intermetallic BaBi3 (3 1 1) in Pm-3m, No. 221, thickness t = 7.6 Å / HSE12s (remark: doubtful: it includes the strain energy of another functional's geometry) / surface energy per unit area 0.32 J/m2
TiAu2Zn2 in Cmcm, (001) surface, 8.6 Å film / PET-OMAD-S (machine-learned potential) / surface energy per unit area 1.39 J/m2
intermetallic TiV2 (1 1 0) in I4/mmm, No. 139, thickness t = 4.3 Å / MEAM (force field) / surface energy per unit area 2.77 J/m2
intermetallic Ag9Cu (1 0 1) in P4/m, No. 83, thickness t = 10.1 Å / DFT-LDA (remark: doubtful: it includes the strain energy of another functional's geometry) / surface energy per unit area 1.63 J/m2
UHg2 in P6/mmm, (11-20) surface, 10.1 Å film / MS-B86bl (remark: doubtful: it includes the strain energy of another functional's geometry) / surface energy per unit area 0.91 J/m2
intermetallic CaYPt2 (1 1 0) in Fm-3m, No. 225, thickness t = 4.9 Å / GGA-PBEsol / surface energy per unit area 0.94 J/m2
GaAl2PSb2 (1 0 0) in Imm2, No. 44, thickness t = 4.2 Å / GGA-PBEsol / surface energy per unit area 0.54 J/m2
intermetallic Ni4Au2Sn7 (0 0 1) in C2/m, No. 12, thickness t = 8.2 Å / HSE (remark: doubtful: it includes the strain energy of another functional's geometry) / surface energy per unit area 1.07 J/m2
lithium scandium iridium antimonide (LiScIrSb) in F-43m, No. 216, (1 1 0) facet, thickness t = 11.3 Å / r2SCAN+D3(BJ)-ATM / surface energy per unit area 1.38 J/m2
strontium iridium gallium germanide (SrIr4Ga2Ge4) in I-42m, No. 121, (0 0 1) facet, thickness t = 13.4 Å / r2SCAN+SOC (remark: doubtful: it includes the strain energy of another functional's geometry) / surface energy per unit area 1.73 J/m2
Ta7Cr6 in R-3m, (10-11) surface, 4.2 Å film / MACE-MPA-0 (machine-learned potential) / surface energy per unit area 2.64 J/m2
NiCu3 in P4/mmm, (110) surface, 3.5 Å film / mBEEF (remark: doubtful: it includes the strain energy of another functional's geometry) / surface energy per unit area 1.61 J/m2
intermetallic Fe5PtPdNi3 (0 1 0) in Amm2, No. 38, thickness t = 3.6 Å / BLYP (remark: doubtful: it includes the strain energy of another functional's geometry) / surface energy per unit area 1.63 J/m2
Pd3CuZn in Cmcm, (001) surface, 4.0 Å film / HSE (remark: doubtful: it includes the strain energy of another functional's geometry) / surface energy per unit area 1.45 J/m2
intermetallic CaIrGa3 (1 0 0) in I4mm, No. 107, thickness t = 4.2 Å / optB88-vdW (remark: doubtful: it includes the strain energy of another functional's geometry) / surface energy per unit area 0.96 J/m2
beryllium copper bromide (BeCu2Br4) in I-42m, No. 121, (1 0 0) facet, thickness t = 14.0 Å / GGA-PBEsol / surface energy per unit area 0.14 J/m2
In4GaP4As (1 0 0) in Imm2, No. 44, thickness t = 8.2 Å / TM (remark: doubtful: it includes the strain energy of another functional's geometry) / surface energy per unit area 0.67 J/m2
YAu2Al2 in I4/mmm, (100) surface, 10.2 Å film / GGA-PBEsol / surface energy per unit area 1.44 J/m2
tantalum molybdenum silicide (Ta3MoSi2) in Fmm2, No. 42, (1 1 0) facet, thickness t = 4.3 Å / r2SCAN+SOC (remark: doubtful: it includes the strain energy of another functional's geometry) / surface energy per unit area 2.41 J/m2
yttrium copper phosphide (YCu4P2) in P4_2/mnm, No. 136, (0 0 1) facet, thickness t = 5.6 Å / HISS (remark: doubtful: it includes the strain energy of another functional's geometry) / surface energy per unit area 1.32 J/m2
SnGe4SSe4 in R3m, (11-20) surface, 3.9 Å film / PET-OMAD-S (machine-learned potential) / surface energy per unit area 0.26 J/m2
intermetallic MgSn2 (1 1 0) in C2/m, No. 12, thickness t = 6.1 Å / r²SCAN (remark: doubtful: it includes the strain energy of another functional's geometry) / surface energy per unit area 0.29 J/m2
intermetallic MgRuGa (1 0 0) in Amm2, No. 38, thickness t = 14.7 Å / HISS (remark: doubtful: it includes the strain energy of another functional's geometry) / surface energy per unit area 1.46 J/m2
Ti2NbCN2 (1 1 0) in I4/mmm, No. 139, thickness t = 8.6 Å / HSE (remark: doubtful: it includes the strain energy of another functional's geometry) / surface energy per unit area 1.43 J/m2